First-principles data

When tetragonal LuAgS2 (I41md, no. 109) is calculated with r2SCAN, of the electrons alone, the birefringence Δn is 0.134 and the optical index n is 2.660. We ran r2SCAN, of the electrons alone, at long wavelengths on tetragonal K2HgO2 (I4/mmm, no. 139) and found that its birefringence Δn is 0.210 and its optical index n is 1.738. We ran r2SCAN, of the electrons alone, at long wavelengths on Li2MoO3S (Pmn21) and found that its birefringence Δn is 0.260 and its optical index n is 1.828. We ran r2SCAN, of the electrons alone on triclinic TlGaSn2Se6 (P1, no. 1) and found that its birefringence Δn is 0.112 and its optical index n is 2.661. We ran HSE06, of the electrons alone, at long wavelengths on tetragonal Rb2LiBiF6 (P4/mmm, no. 123) and found that its birefringence Δn is 0.057 and its optical index n is 1.521. In the lab, CsPbI3 (phase not stated) shows a refractive index of 2.46 (at 435 nm). When alpha-CsPbI3 is calculated with r2SCAN, of the electrons alone, the birefringence Δn is 0.000 and the optical index n is 2.322. When monoclinic Lu2OSI2 (P21/m, no. 11) is calculated with r2SCAN, of the electrons alone, the birefringence Δn is 0.211 and the optical index n is 2.077. We ran r2SCAN, of the electrons alone on rhombohedral TlNbI6 (R-3, no. 148) and found that its birefringence Δn is 0.109 and its optical index n is 3.252. In experiments on PbTe (Fm-3m), the refractive index is 5.8. When rock-salt PbTe (Fm-3m) is calculated with r2SCAN, of the electrons alone, at long wavelengths, the birefringence Δn is 0.000 and the optical index n is 4.843. We ran r2SCAN, of the electrons alone, at long wavelengths on orthorhombic LiCaLaSe3 (Imm2, no. 44) and found that its birefringence Δn is 0.065 and its optical index n is 2.387. When tetragonal BeP2 (I41/amd, no. 141) is calculated with HSE06, of the electrons alone, at long wavelengths, the birefringence Δn is 0.065 and the optical index n is 3.120. We ran r2SCAN, of the electrons alone, at long wavelengths on tetragonal CdGaSbS4 (I-4, no. 82) and found that its birefringence Δn is 0.405 and its optical index n is 3.093.